{"formula": "tetragonal B2PN", "sg": "P4/mmm, No. 123", "xc": "DFT (LDA)", "remark": "doubtful: the cell and its end members may not have kept one structure", "energy of mixing from BP and BN in the Fm-3m structure [meV/atom]": 576.2}
{"formula": "cubic B4PN3", "sg": "Pm-3m, No. 221", "xc": "GFN1-xTB (tight binding)", "remark": "doubtful: the cell and its end members may not have kept one structure", "energy of mixing from BP and BN in the Fm-3m structure [meV/atom]": 394.1}